Computed values

[PBE+D3(BJ)] ReMo2WS8 (Pmm2), neutral H_i, supercell of 24 atoms: D(E) averaged from about 0.4 eV below to about 0.4 eV above E_F = 0.314 states/eV per atom
[PET-MAD-S 1.6 (machine-learned potential)] Hg2SeS (P-4m2): cell volume per atom = 27.9 Å^3/atom
[SCAN] GaAlInScO6 (Cm): electron band mass = 0.35 m_0
[r2SCAN] ZnMgSi2P3N (P1) (remark: doubtful: it includes the strain energy of another functional's geometry): formation energy = -0.54 eV atom⁻¹
[PBEsol] wurtzite SiC: computed band gap = 2.12 eV [measured: band gap 3.3 eV (2H, indirect)]
[CHGNet 0.3.0+D3(BJ) (machine-learned potential)] TiPtSi (Pnma), (010) surface, 3.8 Å film: surface energy per unit area = 1.63 J m⁻²
[PW91] Ni4CoSi10 (Immm): D(E) averaged from about 0.4 eV below to about 0.4 eV above E_F = 0.228 states/eV per atom
[HSE06@PBE] β-Si3N4, Ge_Si, 1 in every 12 substituted: computed largest energy gap near the Fermi level = 5.493 eV, computed energy gap between occupied and unoccupied states = 5.493 eV [measured: undoped Si3N4 (amorphous): band gap 5.0 eV (298 K)]